Computed values

When Co2SbAsS2 (P21) is calculated with DFT-PBE (remark: doubtful: it includes the strain energy of another functional's geometry), the ΔH_mix relative to CoSbS (P213) and CoAsS (P213) is 23.69 meV atom⁻¹.